Simulation summary

ScHfZn4 (P4/mmm) by PBEsol -> bulk modulus B 97 GPa
FeMn3B2 (Fmm2), +2% biaxial strain in the (001) plane, other dimensions held by LDA -> calculated energy band gap 0.00 eV
Al5PAs4 (Imm2) by HISS+SOC (remark: doubtful) -> average electron effective mass 0.31 m_e
Ni2Ru3 (R-3m) by MACE-MPA-0 (machine-learned potential) -> average volume per atom 12.9 Å^3/atom